DFT results

Compound, Space group, Case, Theory, Remark, Result
AgRh₂Ba₆, C2/m, gap: HSE06, "Meep, on r²SCAN+rVV10", -, mask's difference in best focus between two pitches 10.7 nm; contrast of the mask's dense lines 96.5 %
Er2NiIn2Sn4, Cmmm, gap: HSE06, "Meep, on r²SCAN+rVV10", -, mask's difference in best focus between two pitches 13.5 nm; contrast of the mask's dense lines 92.3 %
Tm5Pt2, C2/c, gap: HSE06, an index that was given by hand, with an index that was given by hand, mask's difference in best focus between two pitches 14.0 nm; thickness for an optical density of 3 at 193 nm 63 nm; contrast of the mask's dense lines 93.2 %; film's refractive index n at 193 nm 0.96; film's extinction coefficient k at 193 nm 1.80
half-Heusler BiAuCa, -, gap: HSE06, "Meep, on PBEsol", -, mask's difference in best focus between two pitches 13.8 nm; contrast of the mask's dense lines 92.7 %
Y₄Si₃, I-43d, gap: HSE06, "Meep, on r²SCAN", -, mask's difference in best focus between two pitches 7.2 nm; contrast of the mask's dense lines 94.2 %
W₃P, I-42m, gap: HSE06, "Meep, on r²SCAN", -, mask's difference in best focus between two pitches 5.7 nm; contrast of the mask's dense lines 95.4 %
Co₄Ca₂Ge₃P, P4mm, gap: HSE06, "Meep, on r²SCAN+rVV10", -, mask's difference in best focus between two pitches 5.6 nm; contrast of the mask's dense lines 97.6 %
CoMnSi₄, I4/m, gap: HSE06, an index that was given by hand, with an index that was given by hand, mask's difference in best focus between two pitches 12.8 nm; thickness for an optical density of 3 at 193 nm 34 nm; contrast of the mask's dense lines 90.4 %; film's refractive index n at 193 nm 1.13; film's extinction coefficient k at 193 nm 3.18